Computed values

Calculations on W impurity in tantalum (Ta) (space group Im-3m) with optB86b-vdW on r2SCAN geometries (remark: the same calculation in r2SCAN missed its lab check on differences between solutes) yield an activation energy for vacancy-mediated diffusion at equilibrium, referenced to the most stable site of 4.57 eV.

With HSE06 ΔSCF on r2SCAN+rVV10 geometries, we obtain for an N atom (bonded to 2 C and Si; one of 2 alike) of intact adsorbed SiH(NMe2)3 on amorphous Al2O3 with 7.2 F per nm² (coverage 0.90 per nm²) (remark: not checked against measurements; one small patch, and a learned potential made the glass; the surface is metastable, as it has a lower form) a chemical shift ΔE_b of the N 1s core level relative to N with 2 C and one Si as bonded neighbours in an isolated HSi(NMe2)3 molecule of 1.23 eV.

Calculations on the reaction Ir(EtCp)(cod)* → Ir(cyclo[C(CHCH3)CHCHCHCH])(cod)* + H* on Ir(111) precovered with 0.6 (EtCp) per nm² (1.61 nm² cell, cod: 1,5-cyclooctadiene) with harmonic transition-state theory on rev-vdW-DF2 (remark: this method missed its lab check on clean surfaces' barriers; may be too fast, as any rise to the separated fragments isn't counted) yield a log10(k_1/s⁻¹), forward step, T = 200 °C of 5.4, a log10(k_1/s⁻¹), forward step, T = 300 °C of 6.7 and a log10(k_1/s⁻¹), forward step, T = 400 °C of 7.6.

With PBE0-D3(BJ)//ωB97X-D3(BJ), we obtain for the reactant complex of the gas-phase abstraction Ru(C6H6)(chd) + Cl → Ru(cyclo[CH2CHCHCHCHCH])(C6H6) + HCl (doublet; chd: 1,3-cyclohexadiene) (remark: not checked against measurements) a H(298 K) − ΣH(free reactants, 298 K) of -170.7 kJ mol⁻¹.